First-principles data

At the LDA level, SnZn₃Se₃Te (#156) shows a formation energy of -0.44 eV/atom.
At the mBEEF level, ScPt₂In (#63) (remark: doubtful: it includes the strain energy of another functional's geometry) shows a formation energy of -1.01 eV/atom.
According to HSE06, MgPtNiZn (#119) (remark: doubtful: it includes the strain energy of another functional's geometry) has a formation energy of -0.57 eV/atom.
According to BEEF-vdW, Lu₂PdZnO₆ (#148) has a formation energy of -2.12 eV/atom.
At the LDA level, LiBeP (#194) shows a formation energy of -0.07 eV/atom.
According to PBEsol, Ni₃Ga₂Al (#123) has a formation energy of -0.50 eV/atom.
At the r2SCAN level, SnWO₅ (#38) shows a formation energy of -1.94 eV/atom.
According to r2SCAN, ordered In₀.₅Al₀.₅P₀.₇₅Sb₀.₂₅ (#25) has a formation energy of -0.42 eV/atom.
According to HSE06, Mn₃HgS₃Te (#25) (remark: not the ground state) has a formation energy of -0.85 eV/atom.
According to vdW-DF3-opt2, Ca6Cu2AuBi3 (Immm) has a formation energy of -0.65 eV/atom.
At the optB88-vdW level, SrScGa2 (Amm2) (remark: doubtful: it includes the strain energy of another functional's geometry) shows a formation energy of -0.42 eV/atom.
At the r2SCAN level, SrCaLi₂HfSe₅ (#8) shows a formation energy of -1.80 eV/atom.
At the r2SCAN level, Ge₃C (#164) shows a formation energy of 0.55 eV/atom.
According to PBEsol, Cs₂AgI (#160) has a formation energy of -0.70 eV/atom.
According to LDA, HfZr₂ (#189) (remark: doubtful: it includes the strain energy of another functional's geometry) has a formation energy of 0.05 eV/atom.
According to r2SCAN, CaMgSc₄In₆ (#12) has a formation energy of -0.43 eV/atom.